r2SCAN+rVV10 gives Cs3TlU2Se6 (C2/m) a sizes of spin moments (with spin-orbit coupling, U) of 1.83 μB. r²SCAN predicts that IrSrGe3 (I4mm, no. 107) has an energy of formation of -0.58 eV/atom. r²SCAN gives Fe2Sc3B2N3 (I4/mmm) a resistivity times mean free path along worst axis of 41.3 ×10⁻¹⁶ Ω m² and a spin polarisation of current of 28 %. HSE06 predicts that Li4PdHfO6 (C2) has a calculated band gap of 3.55 eV. r²SCAN gives SnAlCa (P63/mmc, no. 194) a colour CIELAB (L*) of 80, a colour CIELAB (a*) of -1, a colour CIELAB (b*) of 0.00 and a colour CIELAB (C*) of 1. r²SCAN gives Pd4Mg2La3 (C2/m, no. 12) a width of hyperbolic range of 0.00 eV and a mean interband ε2 from 800 to 2500 nm of 39. r²SCAN gives Al4AuLaGe2 (R-3m, no. 166) a states at the Fermi level per eV per atom of its element (La 5d) of 0.54, a states at the Fermi level per eV per atom of its element (La 4f) of 0.063, a states at the Fermi level per eV per atom of its element (Au 5d) of 0.024, a states at the Fermi level per eV per atom of its element (Al 3p) of 0.11, a states at the Fermi level per eV per atom of its element (Ge 4s) of 0.011 and a states at the Fermi level per eV per atom of its element (Ge 4p) of 0.13. r2SCAN+rVV10 gives ZnCoLa2Sb (P4/mmm, no. 123) a permittivity at 633 nm (ε1) of 4.6 and a permittivity at 633 nm (ε2) of 18. r2SCAN+U predicts that UCu2NaBr8 (P-1, no. 2) has a nearest neighbours (Cu–Br) of 2.38 Å, a nearest neighbours (U–Br) of 2.73 Å and a nearest neighbours (Na–Br) of 2.90 Å. r²SCAN gives MgCaP (I4/mmm, no. 139) a nearest neighbours (Mg–P) of 2.82 Å and a nearest neighbours (Ca–P) of 2.98 Å. r²SCAN predicts that lanthanum lutetium oxide (R-3c, no. 167) has a field gradient Vzz (La) of 24.4 ×10²¹ V/m², a field gradient's asymmetry (La) of 0.00, a quadrupole coupling size (La) of 121 MHz, a highest NQR line (La) of 26.0 MHz, a field gradient Vzz (Lu) of 10.4 ×10²¹ V/m² and a field gradient's asymmetry (Lu) of 0.00. r²SCAN predicts that Mg2AgGa2 (P4/mbm) has a wavelength (dip in reflectance) of 620 nm and a reflectance (dip in reflectance) of 56 %.